When SrRh2P2 (space group P3221) is calculated with r2SCAN, the in-plane (ab) electron effective mass is 0.45 m_e and the me* along c is 0.60 m_e.
When Cs2OsO2Cl4 (space group I4/mmm) is calculated with r2SCAN+rVV10, the in-plane (ab) electron effective mass is 10 m_e and the me* along c is 12 m_e.
We ran r2SCAN+rVV10 on Rb2PbPuTe4 (space group P2/m) and found that its electron m* (∥ b) is 2.7 m_e and its electron effective mass me* at 3° to [10−1] is 22 m_e.
We ran r2SCAN on Li3AuO3 (space group P42/mnm) and found that its in-plane (ab) electron effective mass is 1.2 m_e and its me* along c is 5.9 m_e.